First-principles data

- Mn3Pt [P-4m2]: DFT (r2SCAN) average DOS within approximately ±0.4 eV of the Fermi level 0.620 states/eV per atom, max. atomic spin moment ms 3.492 μ_B; vs experimental value: Mn3Pt (phase not stated): ordered moment = 3 μB (for Mn, triangular structure, neutron diffraction)